an O dangling bond (backed by one Si) near the interface of SiO2 on Si(001) (model 2), 3.4 Å into the amorphous SiO2 from interface 2, total charge 0, reaction: O-H + H′2 → O-H′ + HH′ by HISS (remark: one path at one site in one model; the same calculation in HSE06 missed its lab check) => forward energy barrier 2.80 eV, barrier height for the reverse reaction 2.82 eV, total-energy change from initial to final state -0.02 eV
gas-phase ion-pair formation e⁻ + Nb(vinyl)Cl4 → NbCl4⁻ + C2H3⁺ + e⁻ by PBE0-D3(BJ)//ωB97X-D3(BJ) (remark: not checked against measurements) => thermodynamic threshold (T = 0 K) 8.12 eV
dissociative ionization of gaseous BCl<sub>2</sub>(AsH<sub>3</sub>) into BCl(AsH<sub>3</sub>) + Cl⁺ + 2 e⁻ by electron impact by PBE0-D3(BJ)//ωB97X-D3(BJ) (remark: not checked against measurements; a ligand is only loosely held, with no true bond) => thermodynamic threshold (T = 0 K) 17.21 eV
product complex of the gas-phase ligand exchange IrCp(CO)2 + Al(CH3)3 → Ir(CH3)(CO)2 + Al(CH3)2Cp, calculated as a singlet by PBE0-D3(BJ)//ωB97X-D3(BJ) (remark: not checked against measurements) => enthalpy relative to the separated reactants at 298 K -12.6 kJ/mol